Computed values

Crystal, Case, Method, Remark, Mean length of the O-Mo bonds to the surface [Å], Mean Bader charge of a molecule's largest adsorbed fragment [e], Change in the cell's dipole moment from the uninhibited surface (positive if its positive end points outward) [e Å]
"Mo native oxide, modeled as a-MoO₃ with 4.1 OH/nm²", "inhibitor layer of butylphosphonic acid (bound by BuPO3H2 + OH* → PC4H10O3* + H2O), 1.46 nm² slab cell, inhibitor loading 0.7 molecules/nm²", r2SCAN+rVV10, one patch of a glass that a learned potential made; sensitive to the site; some protons have moved, 2.25, 0.13, 0.63
bare (110) face of molybdenum, "inhibitor layer of methanesulfonic acid (bound by MeSO3H → CH3SO3* + ½ H2), 1.54 nm² slab cell, inhibitor loading 0.7 molecules/nm²", r2SCAN+rVV10, -, 2.23, -0.76, 0.73